Calculations on pyrite-type osmium(IV) sulfide with r2SCAN (remark: doubtful: the average over energy may be far from the value at the Fermi level itself, and can even change the other way) yield a DOS within ~0.4 eV of EF of 0.036 states/eV per atom.
With revPBE+D3(BJ), we obtain for C15 Bi₂Rb (remark: doubtful) a DOS within ~0.4 eV of EF of 0.420 states/eV per atom.
Calculations on CoMnO₃ in R-3, no. 148 with LDA (remark: not the ground state) yield a DOS within ~0.4 eV of EF of 0.849 states/eV per atom, a spin polarization near the Fermi level of -44.33 % and a highest spin magnetic moment among all atomic sites of 2.537 Bohr magnetons.
With PBEsol, we obtain for Cl substituting for O in CuO in P42/mmc (1 in 16) a DOS within ~0.4 eV of EF of 0.574 states/eV per atom.
With PBEsol, we obtain for NiCo₂Si₆ in Immm, no. 71 a DOS within ~0.4 eV of EF of 0.246 states/eV per atom.
Calculations on a neutral Hᵢ center in CuAl in P4/mmm, no. 123 (32-atom cell) with PBEsol yield a DOS within ~0.4 eV of EF of 0.299 states/eV per atom.
With PBE, we obtain for WTaC in P3m1, no. 156 a DOS within ~0.4 eV of EF of 0.362 states/eV per atom.
Calculations on a Br(S) center in MoTiS₂Te₂ in P-6m2, no. 187 (1 in 8) with r²SCAN+rVV10 (remark: doubtful) yield a DOS within ~0.4 eV of EF of 0.683 states/eV per atom.
With WC, we obtain for NbTaHfC₃ in P3m1, no. 156 a DOS within ~0.4 eV of EF of 0.296 states/eV per atom.
Calculations on a Zn(Al) center (next to 8 Al and 4 Ti) in AlGaTi in I-4m2, no. 119 (1 in 8) with LDA yield a DOS within ~0.4 eV of EF of 0.439 states/eV per atom.
With PBE, we obtain for a neutral V(Lu) center in InLuLi₂ in Fm-3m, no. 225 (32-atom cell) a DOS within ~0.4 eV of EF of 0.337 states/eV per atom.
With LDA, we obtain for W₂NbTaSe₈ in Pmm2, no. 25 a DOS within ~0.4 eV of EF of 0.363 states/eV per atom.